| compound | case | method | remark | solute segregation energy to the lowest-energy site from a substitutional site in bulk Ru (negative if bound) [eV] |
|---|---|---|---|---|
| Mo at the (10-13)[1-210] symmetric tilt grain boundary in hcp Ru | one solute atom per 0.67 nm² | GGA-PBEsol | the same calculation in r2SCAN missed its lab check | -0.28 |